With DFT (r2SCAN), we obtain for Hg₃S₄Te₂Zn₃ (Cm) a hole conductivity effective mass (directional harmonic mean) of 0.168 mₑ.
With DFT (PBEsol), we obtain for the (101) surface of Au₄HfMn (P4/mmm) (d_slab = 9.6 Å) a vacuum work function of 4.87 eV.
Calculations on C₅Si₂Ta₂Ti (P3m1) with r2SCAN+SOC yield a density of states N(E) averaged over approximately E_F ± 0.4 eV of 0.304 states/eV per atom.
With DFT (r2SCAN), we obtain for the (101) surface of Y5CuGa4 (P4/mmm) (3.4 Å film) a mean nearest-neighbour distance of 2.821 angstrom, a film thickness (nucleus to nucleus) of 2.841 angstrom and a minimum atomic pair distance r_min of 2.756 angstrom.
With DFT (r2SCAN), we obtain for the (112̄0) surface of CoCu₂Ni (R3m) (d_slab = 5.0 Å) a surface energy γ of 2.19 J m-2.
Calculations on yttrium at the strontium position in AsSbSr₄ (P4/mmm) (1 in every 16 substituted) with hybrid DFT (HSE06) (remark: doubtful: the average over energy may be far from the value at the Fermi level itself, and can even change the other way) yield a density of states N(E) averaged over approximately E_F ± 0.4 eV of 0.407 states/eV per atom.
With DFT (r2SCAN), we obtain for Ag₃BaO₆Sr₂ (C2/m) a density of states N(E) averaged over approximately E_F ± 0.4 eV of 0.159 states/eV per atom, a G_Hill of 51.68 GPa, an aggregate Young's modulus Y (VRH) of 132.4 GPa, an excess enthalpy over a mechanical mixture of P4/mmm SrAgO₂ and P4/mmm BaAgO₂ of 7.588 meV atom⁻¹, a Poisson's ratio ν_H in the Hill approximation of 0.281 and a longitudinal sound velocity v_l (polycrystalline) of 5.089 km s⁻¹.
Calculations on a thin film exposing the (101̄0) face of MgNY₃ (parent-cubic {211} orientation, thickness of about 8 Å, with replacement of the outermost yttrium by lanthanum) with hybrid DFT (HSE06) yield a theoretical bandgap energy of 0.00 eV.
Calculations on the (110) surface of Ag₅Zr₃ (P4/mmm) (d_slab = 11.8 Å) with hybrid DFT (HSE06) yield a vacuum work function of 4.17 eV.
With PET-OMAD-S (machine-learned potential), we obtain for the (10-10) surface of Sc2TeSe (R-3m) (11.4 Å film) a surface energy γ of 0.94 J m-2.
With DFT (PBEsol), we obtain for C₃SiV₄ (P6₃/mmc) a density of states N(E) averaged over approximately E_F ± 0.4 eV of 0.618 states/eV per atom, a G_Hill of 157.9 GPa, an aggregate Young's modulus Y (VRH) of 393.1 GPa, an elastic stiffness constant C11 of 446.3 GPa, an elastic stiffness constant C12 of 164.4 GPa and an elastic stiffness constant C13 of 166.4 GPa.
Calculations on the (001) surface of BiPtS (P2₁3) (d_slab = 12.6 Å) with DFT (LDA) (remark: doubtful: it includes the strain energy of another functional's geometry) yield a surface energy γ of 0.74 J m-2.